Calculated properties

r²SCAN+rVV10//rev-vdW-DF2 gives the reaction cyclo[CCHCHCHCH]* → cyclo[CCCHCHCH]* + H* on Rh(100) (remark: not checked against measurements) a reaction energy relative to isolated adsorbed species, without coadsorbate interactions of 0.03 eV. RPBE//r²SCAN+rVV10 predicts that the reaction F* + H* → HF(g) (recombinative desorption) at facing atoms of two dimer rows (Si-F and Si-H) on silicon (001)-2x1 passivated with hydrogen except at the sites involved (calculated in a cell of 2.36 square nanometers) (remark: not checked against measurements) has a reaction energy to the separated products of 3.00 eV, an E_adsorbed products − E_reactants, before desorption of 3.00 eV and a ΔE_des (gaseous product) of 0.00 eV.